monoclinic Tl₂LaAcS₄ in P2/m
functional: optB86b-vdW
remark: doubtful: it includes the strain energy of another functional's geometry
energy of formation: -1.64 eV per atom

TaCo2Sb2 in P-3m1
functional: RPA@r2SCAN
energy of formation: -0.03 eV per atom